{"formula": "trigonal YGeTaO₆", "sg": "P312", "case": "under biaxial strain of -3% in the (0001) plane", "xc": "DFT (PBEsol)", "calculated smallest valence-to-conduction band gap at the same k-point [eV]": 3.868}
{"formula": "monoclinic CdHgZn₂Se₄", "sg": "Pm", "xc": "DFT (r2SCAN)", "volume [A^3/atom]": 26}
{"formula": "hexagonal HfNi₇", "sg": "P6̄m2", "xc": "MACE-MPA-0 (machine-learned potential)", "elastic stiffness constant C44 [GPa]": 55.58, "νH": 0.343, "longitudinal sound velocity vl (polycrystalline) [km s⁻¹]": 5.088, "vt (polycrystal) [km s⁻¹]": 2.489, "Debye temperature ΘD from the average sound velocity [K]": 364.4}
{"formula": "tetragonal Ta₇Ni", "sg": "I4/mmm", "case": "at p = 4.5 GPa", "xc": "PBEsol+DMFT", "largest long-lived d-shell local moment in the paramagnetic state [μ_B]": 0.064, "largest equal-time local magnetic moment of any d shell [μ_B]": 1.082, "quasiparticle mass renormalization": 1.024}
{"formula": "hexagonal GdLaO₃", "sg": "P6₃/mmc", "xc": "PBEsol+SOC", "largest single-site spin moment (m_max) [μ_B]": 6.728, "maximum absolute m_orb over all atomic sites [μ_B]": 0.026}
{"formula": "C6Al2Cl10N2S4", "sg": "P-1", "xc": "r2SCAN+D3(BJ)", "remark": "doubtful", "hole conductivity effective mass (directional harmonic mean) [mₑ]": 2.997}
{"formula": "tetragonal TiNb₂Cd", "sg": "P4₂/mmc", "xc": "PBEsol+SOC", "electronic DOS in a window of about ±0.2 eV centered on the Fermi energy [states/eV per atom]": 1.385}
{"formula": "hexagonal VMoP₂", "sg": "P6̄m2", "xc": "DFT (LDA)", "remark": "doubtful: it includes the strain energy of another functional's geometry", "energy per atom referenced to the P63/mmc atomic arrangement [meV atom⁻¹]": 39.11}
{"formula": "tetragonal W₃In", "sg": "P4/mmm", "xc": "rev-vdW-DF2", "remark": "doubtful", "average Fermi velocity [10⁵ m/s]": 4.188}
{"formula": "trigonal Cs₂YScSe₄", "sg": "P3̄m1", "case": "in the Cs₂YScS₄ lattice", "xc": "DFT (PBEsol)", "CBM effective mass [mₑ]": 0.43}
{"formula": "rhombohedral Ga₇N₅P₂", "sg": "R3m", "xc": "PET-OMat-S (machine-learned potential)", "lowest ω_opt(Γ) (< 0 if imaginary) [cm⁻¹]": 50.08}
{"formula": "rhombohedral Ag₃Mn₃VS₈", "sg": "R3̄m", "xc": "DFT (PBEsol)", "net magnetization [μB/atom]": 0.8}